Calculated properties

With HSE06 on r2SCAN geometries, we obtain for an O atom (neighbours Zn at 1.95 Å (which has 4 O), Zn at 1.97 Å (4 O), In at 2.12 Å (6 O), In at 2.37 Å (6 O); 2.49 Å from the defect) at interstitial H (charge 0; as H on metal; nearest metals Zn at 1.8 Å, In at 2.4 Å, Zn at 2.6 Å, In at 2.7 Å and Zn at 2.8 Å) in low-density amorphous InGaZnO₄ (5.24 g/cm³) (remark: a learned potential made the glass; the structure isn't a minimum in HSE06; this form is never the stable one in HSE06) an integrated s spin density within the atom's PAW sphere of 0.004 electrons and a p-orbital spin population in the atom's PAW sphere of 0.086 electrons.